Computed values

At the r2SCAN level, a Ga atom (with a share of the trapped electrons; neighbours O at 1.86, 1.90 and 1.99 Å; nearest metal In at 2.55 Å; 1.61 Å from the defect) at an O vacancy (charge 0; the missing O was bonded to 1 In and 2 Ga; nearest metals Ga at 1.6 Å, In at 2.2 Å, Ga at 3.1 Å, Ga at 3.7 Å and In at 3.8 Å) in In-Ga-O in the amorphous phase (In:Ga at. ratio 1:1) (remark: a learned potential made the glass) shows a gain of s electrons in the atom's sphere (relative to the same atom without the defect) of 0.10.

At the r2SCAN level, an In atom (with a share of the trapped electrons; neighbours O at 2.11, 2.15, 2.16 and 2.16 Å; nearest metal In at 3.05 Å; 1.97 Å from the defect) at an O vacancy (charge 0; the missing O was bonded to 4 In; nearest metals In at 2.0 Å, In at 2.0 Å, In at 2.5 Å, In at 3.0 Å and Zn at 3.4 Å) in amorphous In-Ga-Zn oxide (In:Ga:Zn = 10:1:1) (remark: a learned potential made the glass; it may ionize in a larger cell) shows a gain of s electrons in the atom's sphere (relative to the same atom without the defect) of 0.06.

At the r2SCAN level, an In atom (with a share of the trapped electrons; neighbours O at 2.11, 2.16 and 2.19 Å; nearest metal In at 2.77 Å; 4.14 Å from the defect) at interstitial H (charge -1; as a hydroxyl; nearest metals In at 2.4 Å, In at 2.5 Å, In at 2.6 Å, Ga at 2.9 Å and In at 2.9 Å) in In-Ga-O in the amorphous phase (In:Ga at. ratio 3:1) (remark: a learned potential made the glass; it may ionize in a larger cell; metals trap two of the electrons, and in HSE06 such forms are almost never as stable as charge +1) shows a gain of s electrons in the atom's sphere (relative to the same atom without the defect) of 0.27.

At the r2SCAN level, an In atom (with a share of the trapped electrons; neighbours O at 2.12, 2.15 and 2.23 Å; nearest metal Ga at 2.72 Å; 3.9 Å from the defect) at an O vacancy holding one H (charge -1; as H on metal; the missing O was bonded to 2 In and 1 Ga; nearest metals Ga at 1.8 Å, In at 2.2 Å, In at 2.5 Å, Ga at 3.2 Å and In at 3.5 Å) in amorphous InGaZnO4 of low density (5.24 g/cm³) (remark: a learned potential made the glass; metals trap two of the electrons, and in HSE06 such forms are almost never as stable as charge +1; includes a lasting rearrangement of the glass) shows a gain of s electrons in the atom's sphere (relative to the same atom without the defect) of 0.14.

According to r2SCAN, an In atom (with a share of the trapped electrons; neighbours O at 2.14, 2.19, 2.22, 2.29 and 2.53 Å; nearest metal Zn at 2.85 Å; 1.84 Å from the defect) at an O vacancy (charge 0; the missing O was bonded to 3 In and 1 Zn; nearest metals In at 1.8 Å, In at 2.0 Å, Zn at 2.1 Å, In at 2.6 Å and Ga at 3.3 Å) in amorphous In-Ga-Zn oxide (In:Ga:Zn = 2:1:1) (remark: a learned potential made the glass) has a gain of s electrons in the atom's sphere (relative to the same atom without the defect) of 0.09.

According to r2SCAN, an In atom (with a share of the trapped electrons; neighbours O at 2.15, 2.19, 2.23 and 2.34 Å; nearest metal Zn at 2.61 Å; 3.88 Å from the defect) at interstitial H (charge -1; as a hydroxyl; nearest metals Zn at 2.3 Å, Zn at 2.6 Å, Zn at 2.6 Å, In at 2.7 Å and Ga at 3.0 Å) in amorphous In-Ga-Zn-O (In:Ga:Zn = 5:1:3) (remark: a learned potential made the glass; it may ionize in a larger cell; metals trap two of the electrons, and in HSE06 such forms are almost never as stable as charge +1) has a gain of s electrons in the atom's sphere (relative to the same atom without the defect) of 0.15.

According to r2SCAN, a Ga atom (with a share of the trapped electrons; neighbours O at 1.87, 2.00, 2.02 and 2.16 Å; nearest metal Ga at 2.40 Å; 3.44 Å from the defect) at interstitial H (charge -1; as a hydroxyl; nearest metals Ga at 2.5 Å, Ga at 2.5 Å, Ga at 2.6 Å, Ga at 2.7 Å and Ga at 2.7 Å) in amorphous Ga₂O₃ (a-Ga₂O₃) (remark: a learned potential made the glass; metals trap two of the electrons, and in HSE06 such forms are almost never as stable as charge +1; includes a lasting rearrangement of the glass) has a gain of s electrons in the atom's sphere (relative to the same atom without the defect) of 0.11.

According to r2SCAN, an In atom (with a share of the trapped electrons; neighbours O at 2.07, 2.20, 2.28 and 2.44 Å; nearest metal Ga at 2.57 Å; 2.84 Å from the defect) at interstitial H (charge -1; as a hydroxyl; nearest metals Ga at 2.4 Å, Ga at 2.5 Å, Zn at 2.6 Å, Zn at 2.7 Å and In at 2.8 Å) in amorphous In-Ga-Zn-O (In:Ga:Zn = 1:3:2) (remark: a learned potential made the glass; metals trap two of the electrons, and in HSE06 such forms are almost never as stable as charge +1) has a gain of s electrons in the atom's sphere (relative to the same atom without the defect) of 0.10.

According to r2SCAN, an In atom (with a share of the trapped electrons; neighbours O at 2.09, 2.10 and 2.13 Å; nearest metal Zn at 2.59 Å; 1.66 Å from the defect) at an O vacancy (charge 0; the missing O was bonded to 1 In and 2 Zn; nearest metals In at 1.7 Å, Zn at 1.7 Å, Zn at 2.6 Å, In at 3.5 Å and In at 3.6 Å) in In-Zn-O in the amorphous phase (In:Zn at. ratio 5:1) (remark: a learned potential made the glass) has a gain of s electrons in the atom's sphere (relative to the same atom without the defect) of 0.16.

At the r2SCAN level, a Zn atom (with a share of the trapped electrons; neighbours O at 1.99, 2.00 and 2.07 Å; nearest metal Zn at 2.50 Å; 1.88 Å from the defect) at an O vacancy (charge 0; the missing O was bonded to 1 Ga and 3 Zn; nearest metals Zn at 1.5 Å, Zn at 1.6 Å, Zn at 1.9 Å, Ga at 2.6 Å and Zn at 3.1 Å) in amorphous In-Ga-Zn oxide (In:Ga:Zn = 1:3:6) (remark: a learned potential made the glass; includes a lasting rearrangement of the glass) shows a gain of s electrons in the atom's sphere (relative to the same atom without the defect) of 0.08.

At the r2SCAN level, an In atom (with a share of the trapped electrons; neighbours O at 2.20, 2.21, 2.22, 2.30 and 2.45 Å; nearest metal Ga at 2.71 Å; 1.98 Å from the defect) at an O vacancy (charge 0; the missing O was bonded to 1 In, 1 Ga and 2 Zn; nearest metals Ga at 1.5 Å, In at 2.0 Å, Zn at 2.1 Å, Zn at 2.8 Å and Zn at 2.9 Å) in amorphous In-Ga-Zn-O (In:Ga:Zn = 5:1:6) (remark: a learned potential made the glass) shows a gain of s electrons in the atom's sphere (relative to the same atom without the defect) of 0.11.

At the r2SCAN level, a Zn atom (with a share of the trapped electrons; neighbours O at 1.89, 2.02 and 2.06 Å; nearest metal Ga at 2.35 Å; 2.35 Å from the defect) at interstitial H (charge -1; as a hydroxyl; nearest metals Zn at 2.3 Å, In at 2.6 Å, Ga at 2.7 Å, In at 2.8 Å and Ga at 2.8 Å) in amorphous In-Ga-Zn-O (In:Ga:Zn = 1:1:4) (remark: a learned potential made the glass; it may ionize in a larger cell; metals trap two of the electrons, and in HSE06 such forms are almost never as stable as charge +1) shows a gain of s electrons in the atom's sphere (relative to the same atom without the defect) of 0.10.